Compound; Method; Valence band maximum below the vacuum level [eV]
wurtz-stannite Cu₂MgSiS₄(010) surface; r2SCAN+rVV10; 5.3